## Fe<sub>14</sub>CoNi in Cmmm, biaxial ε<sub>∥</sub> = -1%, (001) plane
PBE results
longest distance from Co to its first shell of neighbours: 2.453 Å
strain normal to the (001) plane: 0.704 %